{"compound": "interfacial Ge in the Ru(0001)/N-TiN(111) coincidence interface (N-terminated TiN)", "system": "one solute atom per 1.01 nm², matched at 16:13 surface cells, rotated by 13.9°, TiN strained by 0.3% and 0.3%", "method": "r2SCAN", "remark": "not checked against measurements; an idealized interface, with no sites tried inside the TiN", "free-surface segregation energy from a substitutional site in bulk Ru (negative if bound) (solute on the Ru fracture surface) [eV]": -1.64}